crystal, case, theory, remark, r(F–In) of the bond to the substrate prior to the kick [angstrom], Bader partial charge on the recoil fluorine atom before it is kicked [e], pre-recoil average Bader net charge of the indium atoms bonded to it [e]
F-for-OH exchanged (1.7 nm⁻²) reconstructed amorphous InGaZnO4 with OH, "recoil ejection of F from the surface, kick along the outward normal to the F atom, which has 1 F-In bond to the surface and lies 0.55 Å below the highest atom, 1.16 nm² cell at 0 K", r²SCAN, a learned potential made the glass, 2.02, -0.76, 1.99